Computed values

When orthorhombic Hg3Mg2Te5 in F222 is calculated with HSE06, the volume is 34.7 Å³ per atom.
We ran r2SCAN on a neutral Cu-on-Pt antisite (next to 4 Cu and 8 Pt) in Pt3Cu in Cmmm (32-atom cell) and found that its near-Fermi-level density of states (DOS, window half-width ≈ 0.4 eV) is 0.869 states/eV per atom.
We ran HSE06 on monoclinic FeF2 (110) in C2/m (12.0 Å slab) (remark: not the ground state) and found that its valence band maximum below the vacuum level is 5.29 eV.
When orthorhombic Mn2La3N5 (100) in Immm (3.6 Å slab) is calculated with PBEsol (remark: not the ground state), the near-Fermi-level density of states (DOS, window half-width ≈ 0.2 eV) is 0.313 states/eV per atom, the electron spin polarization in an energy window around EF is 36.16 % and the maximum site-projected spin moment is 3.058 Bohr magnetons.